Simulation summary

Task: estimate the r2SCAN+rVV10 result for RbPu3Br8 [Pm-3m].
Answer: enthalpy of formation -1.91 eV/atom

Q: What does r2SCAN give for Sc2PdO [C2/m]?
A: The enthalpy of formation is -1.98 eV/atom.